Computed values

We ran r2SCAN with semicore states on an In atom (bonded to 5 O at 2.02 to 2.22 Å) in amorphous In-Ga-Zn oxide (In:Ga:Zn = 4:1:1) (defect-free, quenched sample 5) (remark: such values missed their lab check, which had only other elements; a learned potential made the glass) and found that its ¹¹⁵In nuclear quadrupole coupling constant (C_Q) is 145 MHz.
When V_O with added N near the a-HfO$_2$/a-SiO$_2$ interface (a-SiO$_2$ side of interface 1, d = 0.8 Å) is calculated with r2SCAN meta-GGA (remark: one site in one model; a nearby site is lower; a lower state of another sort isn't counted; not checked against measurements), the binding energy E$_b$ referenced to an isolated N atom, positive for a bound state, for the Fermi level at the valence band maximum of amorphous HfO$_2$ is 2.86 eV.
When gaseous B(NH2)(NHtBu)2 (name: aminobis(tert-butylamino)borane) is calculated with binary-encounter-Bethe (BEB) theory on G0W0 levels//ωB97X-D3(BJ) (remark: not checked against measurements), the total electron-impact ionization cross section at 70 eV is 33.6 Å², the total electron-impact ionization cross section at 100 eV is 32.7 Å², the total electron-impact ionization cross section at 200 eV is 25.8 Å², the total electron-impact ionization cross section at 500 eV is 15.1 Å² and the total electron-impact ionization cross section at 1000 eV is 9.12 Å².
We ran HSE06 hybrid DFT on Zn on Al's site next to a vacancy of O in alpha-Al2O3 (R-3c) (in its lowest form at each charge) (remark: not checked against measurements) and found that its ε(0/+1) − E$_v$ is 3.79 eV, its pressure coefficient of the (+1/0) transition level relative to the valence band maximum is -15 meV/GPa and its pressure coefficient of the energy separation from the (+1/0) level up to the CBM is 66 meV/GPa.
We ran rev-vdW-DF2 on the reaction Mo(Cp)* + H* → Mo* + CpH* on Si-terminated Mo5Si3(110) (remark: this method missed its lab check) and found that its energy barrier measured from the isolated adsorbed reactants is 3.69 eV.
When an O atom (neighbours Ga at 1.82 Å (which has 4 O), Zn at 1.95 Å (4 O), In at 2.09 Å (3 O); 2.6 Å from the defect) at an O vacancy (charge 0; the missing O was bonded to 1 In and 3 Zn; nearest metals In at 1.4 Å, Zn at 1.7 Å, Zn at 2.1 Å, Zn at 2.4 Å and Ga at 3.7 Å) in melt-quenched amorphous InGaZnO$_4$ (quench rate 270 K/ps) (broadening of 1 eV, energy axis shifted so the ZnO peak matches experiment) is calculated with r2SCAN with half a core hole (remark: such values missed their lab check; a learned potential made the glass), the oxygen K-edge XAS onset (0.25 Mb cross-section threshold) is 531.60 eV, the centre of gravity of the oxygen K-edge X-ray absorption spectrum over 528–548 eV is 538.86 eV, the O K-edge NEXAFS peak position (1st of 2) is 535.7 eV and the O K-edge photoabsorption peak location (no. 2 of 2) is 546.3 eV.
When an O atom (bonded to 3 Hf at 1.97 to 2.20 Å; 2.1 Å from the defect's centre; 3.3 Å into the amorphous HfO2 from the interface) at an O vacancy (charge 0; 4.2 Å into the amorphous HfO2 from the interface) in a stack of a-HfO$_2$ on monolayer MoS$_2$ is calculated with r2SCAN ΔSCF on HSE06+D3(BJ) geometries (remark: atoms' shifts narrowly missed their lab check; one small model of the interface), the O 1s binding energy shift relative to the average inside the defect-free amorphous HfO$_2$ is 0.19 eV.
We ran spin-polarized r2SCAN+rVV10 on geometries relaxed without spin on the short-circuited W(110)/Pca2_1-Hf$_{0.5}$Zr$_{0.5}$O$_2$(001)/W(110) heterostructure (8 cation planes thick, ordered alloy, bcc W strained to fit the film, abrupt single-domain model, polarization counted from cubic fluorite, with Ti in place of the metal of the electrode's first plane at its top interface, at the top electrode) (remark: the same calculation in r2SCAN+rVV10 missed its lab check; a band edge is near the Fermi level in r2SCAN+rVV10, so carriers may spill into the film; electrons in the film probably pin an interface's barrier; includes any change in the interface's bonding) and found that its change in electron Schottky barrier height on polarization reversal (P away from minus toward the electrode) is 0.91 eV.
When the gas-phase reaction Mo(Me-amd)3 + NH3 → Mo(NH2)(Me-amd)2 + HMe-amd (Me-amd: N,N'-dimethylacetamidinato) is calculated with transition-state theory on PBE0-D3(BJ) (remark: not checked against measurements; the saddle lies below the separated products; a ground state's spin is unsure; the reactants first form a complex; the barrier from the reactants' complex may be much higher), the log10 of the reaction frequency per molecule (s⁻¹) in 100 Pa of co-reactant at 200 °C is -1.2, the log10 of the reaction frequency per molecule (s⁻¹) in 100 Pa of co-reactant at 300 °C is 0.7 and the log10 of the reaction frequency per molecule (s⁻¹) in 100 Pa of co-reactant at 400 °C is 2.1.
When the band of the symmetric Ga-C stretch of CH3 bonded to Ga (mixed with the Ga-O stretch of O bonded to Ga and Si; motion of the slab's own bonds; 2 modes per cell) at the reacting site after the step O-H* + GaMe3 → O-GaMe2* + CH4 on hydroxylated α-cristobalite SiO$_2$(101) (single silanols, 4.9 OH/nm²) (supercell cross-section 1.6 nm²) is calculated with r2SCAN+rVV10 (remark: such values missed their lab check in r2SCAN+rVV10; the product may have lower forms; less sure, as it couples to atoms that were held), the ω$_{harm}$ (intensity-weighted mean) is 552 cm-1 and the harmonic wavenumber after deuteration (H → D) is 514 cm-1.
When thermal ALD of Ni on Ni(111) from NiCp(NO), then H2O2 (doses: 10 Pa for 2 s then 100 Pa for 10 s, with 5 s purges) is calculated with a mean-field microkinetic model on RPBE//rev-vdW-DF2 (worse than guessing on published processes) (remark: this model missed its lab check; the model has no sink for the precursor's carbon, so any that stays limits growth; self-limited growth), the net number of Ni atoms deposited per unit area per cycle at 300 °C is 1.6 atoms/nm² and the net number of Ni atoms deposited per unit area per cycle at 400 °C is 4.0 atoms/nm².
We ran transition-state theory with Eckart tunneling on ωB97M-V//ωB97X-D3(BJ) (ωB97X-V for some structures) on the gas-phase silylation WOF4 + SiHCl3 → WO(SiCl3)F3 + HF (remark: not checked against measurements) and found that its log10 of the high-pressure-limit rate constant (cm³ molecule⁻¹ s⁻¹) at 100 °C is -43.8, its log10 of the high-pressure-limit rate constant (cm³ molecule⁻¹ s⁻¹) at 200 °C is -37.7, its log10 of the high-pressure-limit rate constant (cm³ molecule⁻¹ s⁻¹) at 300 °C is -33.7 and its log10 of the high-pressure-limit rate constant (cm³ molecule⁻¹ s⁻¹) at 400 °C is -30.8.
We ran r2SCAN+rVV10 on Hf$_{0.5}$Zr$_{0.5}$O$_2$:C in the monoclinic P21/c phase, C on 3.12% of the anion sublattice, compensating V_O on 3.12% of sites (zero stress, one Hf$_{16}$Zr$_{16}$C$_2$O$_{60}$ special quasirandom structure (SQS)) and found that its mean static dielectric constant at fixed strain is 18.5, its lowest eigenvalue of the clamped static dielectric tensor is 16.1, its intermediate principal component of the static permittivity tensor (clamped) is 19.4 and its largest principal static ε$_r$ at constant strain is 20.0.
We ran rev-vdW-DF2 on the band of the C-O stretch of O bonded to C and two Mo (the highest in wavenumber of 3 such; one mode per cell) at the reacting site after the step Ru(dmbd)(CO)3 → Ru(dmbd)(CO)2* + CO* (dmbd = 2,3-dimethylbutadiene) on clean Mo(110) (supercell cross-section 1.1 nm²) (remark: the product may have lower forms) and found that its bond length averaged over the stretching bonds is 1.285 angstrom.
We ran HSE06 hybrid DFT on Ag substituting for Zr (AgZr) in m-ZrO$_2$ (charge 0, spin 1/2, about C1 symmetry, nucleus: Zr with 7 O at 2.08 to 2.18 Å, 2.08 Å from the atom with the most spin) (remark: a lower, rearranged state exists) and found that its ⁹¹Zr quadrupole coupling constant C$_Q$ is -41.5 MHz, its η$_{EFG}$ is 0.08, its integrated spin magnetization in the atom's Voronoi volume is -0.019 electrons, its PAW-sphere s spin population of the atom is -0.003 electrons, its net p-electron spin within the atom's projector augmented-wave sphere is -0.001 electrons and its d contribution to the site's PAW-sphere spin magnetisation is -0.014 electrons.
We ran transition-state theory on RPBE with r2SCAN+rVV10's prefactor on a single magnesium atom on the (111) face of gold (remark: the same calculation in r2SCAN+rVV10 missed its lab check on barriers; only a scale, as the barrier is under 3 kT) and found that its hopping rate per path in the easiest direction at 25 °C is 7.3e+11 s⁻¹, its hopping rate per path in the easiest direction at 100 °C is 9.7e+11 s⁻¹, its hopping rate per path in the easiest direction at 250 °C is 1.3e+12 s⁻¹ and its hopping rate per path in the easiest direction at 400 °C is 1.6e+12 s⁻¹.